{"compound": "CrMn2Ru5", "space_group": "Cm", "method": "DFT-r2SCAN", "ΔEf [eV/atom]": 0.0}
{"compound": "tetragonal Fe2GdRaO5", "space_group": "P4/mmm", "method": "r2SCAN+U", "ΔEf [eV/atom]": -2.5}
{"compound": "monoclinic V2CsBr6", "space_group": "C2/m", "method": "r2SCAN+U+rVV10", "ΔEf [eV/atom]": -1.3}
{"compound": "monoclinic C13H10BrN3", "space_group": "P2_1", "method": "r2SCAN+rVV10", "ΔEf [eV/atom]": 0.0}
{"compound": "monoclinic Yb3PrS6", "space_group": "P2_1/m", "method": "r2SCAN+rVV10", "ΔEf [eV/atom]": -2.2}
{"compound": "Pt3Bi2S2", "space_group": "C2/m", "method": "DFT-r2SCAN", "ΔEf [eV/atom]": -0.4}
{"compound": "trigonal Au2KRbTe2", "space_group": "P-3m1", "method": "r2SCAN+rVV10", "ΔEf [eV/atom]": -0.7}
{"compound": "Li2UV2S6", "space_group": "C2/m", "method": "DFT-r2SCAN", "ΔEf [eV/atom]": -1.5}
{"compound": "CeAlCO", "space_group": "R-3m", "method": "DFT-r2SCAN", "ΔEf [eV/atom]": -1.7}
{"compound": "Ho3Co2Ge3", "space_group": "Cmcm", "method": "DFT-r2SCAN", "ΔEf [eV/atom]": -0.7}
{"compound": "trigonal HfUBaS6", "space_group": "P-31c", "method": "r2SCAN+rVV10", "ΔEf [eV/atom]": -1.7}
{"compound": "K2Ag2MgBr6", "space_group": "C2/m", "method": "r2SCAN+rVV10", "ΔEf [eV/atom]": -1.3}
{"compound": "tetragonal Al3Au4AgY2", "space_group": "P-4m2", "method": "DFT-r2SCAN", "ΔEf [eV/atom]": -0.6}
{"compound": "Cu3Ag", "space_group": "Cmmm", "method": "DFT-r2SCAN", "ΔEf [eV/atom]": 0.1}
{"compound": "orthorhombic Al2Pt3Ni", "space_group": "Cmmm", "method": "DFT-r2SCAN", "ΔEf [eV/atom]": -0.8}
{"compound": "rhombohedral BiRh3Mg3", "space_group": "R-3m", "method": "DFT-r2SCAN", "ΔEf [eV/atom]": -0.4}